First-principles data

| crystal | symmetry | theory | result |
|---|---|---|---|
| V2CrIr5 | Pbam | DFT (r2SCAN) | modulus of the chromium nuclear quadrupole coupling e²Qq/h 7.37 MHz; highest ν_NQR(Cr) 3.76 MHz |
| LaCuCl4 | I4_1/amd | r2SCAN+rVV10 | modulus of the copper nuclear quadrupole coupling e²Qq/h 6.23 MHz; highest ν_NQR(Cu) 3.12 MHz; Vzz(Cl) -5.84 ×10²¹ V/m²; asymmetry parameter of the electric field gradient at Cl 0.89; modulus of the chlorine nuclear quadrupole coupling e²Qq/h 11.5 MHz; highest ν_NQR(Cl) 6.49 MHz |
| Na3Ta2NbN6 | C2/m | DFT (r2SCAN) | modulus of the niobium nuclear quadrupole coupling e²Qq/h 18.6 MHz; highest ν_NQR(Nb) 3.10 MHz |
| Cu2GaAlS4 | I-42m | DFT (r2SCAN) | modulus of the gallium nuclear quadrupole coupling e²Qq/h 6.31 MHz; highest ν_NQR(Ga) 3.15 MHz; Vzz(Al) 0.45 ×10²¹ V/m²; asymmetry parameter of the electric field gradient at Al 0.00; modulus of the aluminum nuclear quadrupole coupling e²Qq/h 1.61 MHz; highest ν_NQR(Al) 0.482 MHz |
| Er2GeI2 | P-3m1 | r2SCAN+rVV10 | modulus of the iodine nuclear quadrupole coupling e²Qq/h 17.3 MHz; highest ν_NQR(I) 5.18 MHz |
| C2H18CoN2O12S2 | P-1 | r2SCAN+U+rVV10 | modulus of the sulfur nuclear quadrupole coupling e²Qq/h 1.84 MHz; highest ν_NQR(S) 0.975 MHz |
| NbCuSi | I4/mmm | DFT (r2SCAN) | modulus of the copper nuclear quadrupole coupling e²Qq/h 17.5 MHz; highest ν_NQR(Cu) 8.93 MHz; Vzz(Si) 0.78 ×10²¹ V/m²; asymmetry parameter of the electric field gradient at Si 0.00 |
| Ni3Zn2In | P4/mmm | DFT (r2SCAN) | modulus of the indium nuclear quadrupole coupling e²Qq/h 82.9 MHz; highest ν_NQR(In) 13.8 MHz |
| NbRuPd2 | Pmma | DFT (r2SCAN) | modulus of the ruthenium nuclear quadrupole coupling e²Qq/h 53.2 MHz; highest ν_NQR(Ru) 15.0 MHz |
| BaRuGe | P4/nmm | r2SCAN+rVV10 | modulus of the ruthenium nuclear quadrupole coupling e²Qq/h 83.1 MHz; highest ν_NQR(Ru) 24.9 MHz; Vzz(Ge) -0.08 ×10²¹ V/m²; asymmetry parameter of the electric field gradient at Ge 0.00; modulus of the germanium nuclear quadrupole coupling e²Qq/h 0.373 MHz; highest ν_NQR(Ge) 0.062 MHz |
| MnCoGe | P-62m | DFT (r2SCAN) | modulus of the germanium nuclear quadrupole coupling e²Qq/h 49.2 MHz; highest ν_NQR(Ge) 8.19 MHz |
| AcAg2Ge2 | I4/mmm | DFT (r2SCAN) | modulus of the germanium nuclear quadrupole coupling e²Qq/h 31.5 MHz; highest ν_NQR(Ge) 5.25 MHz |
| Zr2Zn2Ga | P4/mbm | DFT (r2SCAN) | modulus of the zinc nuclear quadrupole coupling e²Qq/h 15.9 MHz; highest ν_NQR(Zn) 4.39 MHz; Vzz(Ga) 0.56 ×10²¹ V/m²; asymmetry parameter of the electric field gradient at Ga 0.00; modulus of the gallium nuclear quadrupole coupling e²Qq/h 2.30 MHz; highest ν_NQR(Ga) 1.15 MHz |
| Ba6AuAs2N | P2_1/c | r2SCAN+rVV10 | modulus of the nitrogen nuclear quadrupole coupling e²Qq/h 0.586 MHz; highest ν_NQR(N) 0.541 MHz |
| O3-type NaTiS2 | - | DFT (r2SCAN) | modulus of the titanium nuclear quadrupole coupling e²Qq/h 5.23 MHz; highest ν_NQR(Ti) 1.12 MHz; Vzz(S) -0.45 ×10²¹ V/m²; asymmetry parameter of the electric field gradient at S 0.00; modulus of the sulfur nuclear quadrupole coupling e²Qq/h 0.747 MHz; highest ν_NQR(S) 0.374 MHz |
| Bi2CrSe4Cl | C2/m | r2SCAN+rVV10 | modulus of the chromium nuclear quadrupole coupling e²Qq/h 5.81 MHz; highest ν_NQR(Cr) 3.13 MHz; Vzz(Cl) -7.45 ×10²¹ V/m²; asymmetry parameter of the electric field gradient at Cl 0.59; modulus of the chlorine nuclear quadrupole coupling e²Qq/h 14.7 MHz; highest ν_NQR(Cl) 7.77 MHz |
| LaGe | Cmcm | DFT (r2SCAN) | modulus of the germanium nuclear quadrupole coupling e²Qq/h 51.6 MHz; highest ν_NQR(Ge) 8.45 MHz |
| LaRuZn2 | C2/c | DFT (r2SCAN) | modulus of the ruthenium nuclear quadrupole coupling e²Qq/h 206 MHz; highest ν_NQR(Ru) 60.4 MHz; Vzz(Zn) 5.34 ×10²¹ V/m²; asymmetry parameter of the electric field gradient at Zn 0.77; modulus of the zinc nuclear quadrupole coupling e²Qq/h 15.8 MHz; highest ν_NQR(Zn) 4.33 MHz |
| NaBiPd2F8 | I422 | DFT (r2SCAN) | modulus of the bismuth nuclear quadrupole coupling e²Qq/h 74.3 MHz; highest ν_NQR(Bi) 12.4 MHz; Vzz(F) 12.7 ×10²¹ V/m²; asymmetry parameter of the electric field gradient at F 0.46 |
| C4H8Cl2CoO2 | C2/c | r2SCAN+rVV10 | modulus of the oxygen nuclear quadrupole coupling e²Qq/h 11.8 MHz; highest ν_NQR(O) 3.31 MHz; Vzz(Cl) -7.83 ×10²¹ V/m²; asymmetry parameter of the electric field gradient at Cl 0.32; modulus of the chlorine nuclear quadrupole coupling e²Qq/h 15.5 MHz; highest ν_NQR(Cl) 7.87 MHz |
| TiMoZn6 | P4/mmm | DFT (r2SCAN) | modulus of the molybdenum nuclear quadrupole coupling e²Qq/h 1.89 MHz; highest ν_NQR(Mo) 0.567 MHz |
| Rb2BaCr2O8 | R-3m | DFT (r2SCAN) | modulus of the barium nuclear quadrupole coupling e²Qq/h 106 MHz; highest ν_NQR(Ba) 53.1 MHz; Vzz(Cr) 0.42 ×10²¹ V/m²; asymmetry parameter of the electric field gradient at Cr 0.00; modulus of the chromium nuclear quadrupole coupling e²Qq/h 1.52 MHz; highest ν_NQR(Cr) 0.759 MHz |
| V3Mo2Ru | P4/mmm | DFT (r2SCAN) | modulus of the ruthenium nuclear quadrupole coupling e²Qq/h 55.3 MHz; highest ν_NQR(Ru) 16.6 MHz |
| Y6PdSb2 | P-62m | r2SCAN+rVV10 | modulus of the antimony nuclear quadrupole coupling e²Qq/h 42.3 MHz; highest ν_NQR(Sb) 12.7 MHz |
| Pt8Cu2Ga | C2/m | DFT (r2SCAN) | modulus of the gallium nuclear quadrupole coupling e²Qq/h 9.69 MHz; highest ν_NQR(Ga) 4.90 MHz |
| Sr2Rh4InSn3 | P-4m2 | DFT (r2SCAN) | modulus of the indium nuclear quadrupole coupling e²Qq/h 17.2 MHz; highest ν_NQR(In) 2.87 MHz |
| YRhCuAu | Pmmm | DFT (r2SCAN) | modulus of the copper nuclear quadrupole coupling e²Qq/h 16.2 MHz; highest ν_NQR(Cu) 8.14 MHz |
| Hf4AlBi2 | I4/mcm | DFT (r2SCAN) | modulus of the aluminum nuclear quadrupole coupling e²Qq/h 4.78 MHz; highest ν_NQR(Al) 1.43 MHz; Vzz(Bi) 14.7 ×10²¹ V/m²; asymmetry parameter of the electric field gradient at Bi 0.78; modulus of the bismuth nuclear quadrupole coupling e²Qq/h 150 MHz; highest ν_NQR(Bi) 23.7 MHz |
| Cs5CoO2Te | P4/mmm | r2SCAN+rVV10 | modulus of the oxygen nuclear quadrupole coupling e²Qq/h 0.528 MHz; highest ν_NQR(O) 0.158 MHz; Vzz(Te) -0.92 ×10²¹ V/m²; asymmetry parameter of the electric field gradient at Te 0.00 |
| Sr2InGe | Amm2 | DFT (r2SCAN) | modulus of the germanium nuclear quadrupole coupling e²Qq/h 22.6 MHz; highest ν_NQR(Ge) 3.60 MHz |
| Mg14TiVO16 | P4/mmm | r2SCAN+U | modulus of the vanadium nuclear quadrupole coupling e²Qq/h 0.759 MHz; highest ν_NQR(V) 0.163 MHz |
| Sr2Rh3Sb4 | Fmmm | DFT (r2SCAN) | modulus of the antimony nuclear quadrupole coupling e²Qq/h 294 MHz; highest ν_NQR(Sb) 87.6 MHz |